Calculated properties

## SrAg8Al4 (I4/mmm)
r2SCAN meta-GGA results
net magnetic moment: 0.0 μB/atom

## MgCd11Zn4S16 (I-42m)
r2SCANh results
net magnetic moment: 0.0 μB/atom

## SrMg17Zn18Se18S18 (P3m1)
r2SCANh results
net magnetic moment: 0.0 μB/atom

## Hg3ZnTe4 (I-42m)
r2SCAN meta-GGA results
net magnetic moment: 0.0 μB/atom

## B2 MnZn
r2SCAN meta-GGA results
net magnetic moment: 0.0 μB/atom

## stannite copper magnesium tin sulfide
r2SCAN meta-GGA results
net magnetic moment: 0.0 μB/atom

## CsGdMo2O8 (Pccm)
r2SCAN meta-GGA results
remark: the magnetic order is undecided
net magnetic moment: 0.0 μB/atom

## Ca2CdAs2 (Cm)
r2SCAN+rVV10 results
net magnetic moment: 0.0 μB/atom

## Mn6AlGe (P4/mmm)
r2SCAN+rVV10 results
net magnetic moment: 0.4 μB/atom

## Ca3Mg2Fe(CO3)6 (P-1)
r2SCAN+U results
net magnetic moment: 0.0 μB/atom

## Ca4OsN4 (P-1)
r2SCAN meta-GGA results
net magnetic moment: 0.0 μB/atom

## La3Pd7Ge4 (C2/m)
r2SCAN meta-GGA results
net magnetic moment: 0.0 μB/atom

## Co2AlSn (Fm-3m)
r2SCAN meta-GGA results
net magnetic moment: 0.4 μB/atom

## Sr2Ga2O5 (Pbca)
HSE06 hybrid DFT results
net magnetic moment: 0.0 μB/atom

## LuMnRu (Imma)
r2SCAN meta-GGA results
net magnetic moment: 0.0 μB/atom

## AlB2-type yttrium diboride
r2SCAN+rVV10 results
net magnetic moment: 0.0 μB/atom

## W3O8 (Cmmm)
r2SCAN meta-GGA results
remark: the magnetic order is undecided
net magnetic moment: 0.1 μB/atom

## BiInO4 (P2/c)
r2SCAN+rVV10 results
net magnetic moment: 0.0 μB/atom

## HgZnSiS4 (I-4)
r2SCAN meta-GGA results
net magnetic moment: 0.0 μB/atom

## ThCr2Si2-type SmCo2Si2
DFT (PBEsol) results
remark: 4f moments left out
net magnetic moment: 0.0 μB/atom

## Ga2Se5 (C2/m)
optB86b-vdW results
net magnetic moment: 0.0 μB/atom

## gallium(III) telluride (Cc)
HSE06 hybrid DFT results
net magnetic moment: 0.0 μB/atom

## B2 ScRu
r2SCAN meta-GGA results
net magnetic moment: 0.0 μB/atom

## InSb2Te4 (R-3m)
r2SCAN+rVV10 results
net magnetic moment: 0.0 μB/atom

## MgCd4S5 (I-4)
r2SCAN+rVV10 results
net magnetic moment: 0.0 μB/atom

## La3NbO7 (Cmcm)
HSE06 hybrid DFT results
net magnetic moment: 0.0 μB/atom

## BiMg4Al3Cr4S16 (P2/m)
r2SCAN meta-GGA results
net magnetic moment: 0.0 μB/atom

## YSb3O9 (P21/m)
r2SCAN meta-GGA results
net magnetic moment: 0.0 μB/atom

## Sc3Bi2Te (P-3m1)
r2SCAN meta-GGA results
net magnetic moment: 0.0 μB/atom

## Sr2RhC2 (P-3m1)
r2SCAN meta-GGA results
remark: the magnetic order is undecided
net magnetic moment: 0.0 μB/atom

## Ba3Bi5 (Fdd2)
r2SCAN meta-GGA results
net magnetic moment: 0.0 μB/atom

## Ga3W(NO2)4(NO3)16 (P1)
r2SCAN meta-GGA results
remark: the magnetic order is undecided
net magnetic moment: 0.0 μB/atom